First-principles data

Q: What does PBEsol give for BaSrTi2O6 (R3m)?
A: The calculated widest gap near the Fermi level is 2.303 eV and the calculated gap between filled and empty levels is 2.303 eV.
In the lab, Ba0.5Sr0.5TiO3 (alloy, Pm-3m) shows an optical gap of 3.96 eV (film).

Q: What does HSE06@PBE give for a neutral P-on-Al antisite in Al4Sb3P (P-42m) (under -1% of biaxial strain in the (001) plane, 32-atom cell) (remark: doubtful: the step to a band edge, which was taken from another method's bands, may not hold here)?
A: The calculated widest gap near the Fermi level is 0.993 eV and the calculated gap between filled and empty levels is 0.993 eV.